Simulation summary

Q: What does r²SCAN+rVV10 give for a surface O atom (bonded to 2 Ti, and to Ti of the adsorbate; 1.1 Å below the adsorbate-free surface's top heavy atom) beside the adsorbed product of the step O-TiCl3* + H2O → O-TiCl2(OH)* + HCl (earlier: TiCl4 binds at O-H and loses Cl as HCl) on TiO₂(001) (anatase, hydroxylated, terminal OH at 4.7 nm⁻²) (coverage = 0.78/nm2) (remark: the real surface's full reconstruction is left out; the product may have lower forms)?
A: The min. O-Ti bond distance is 1.88 Å, the longest O–Ti bond is 2.11 Å and the distance from surface O to the bonded Ti atom of the adsorbate is 1.92 Å.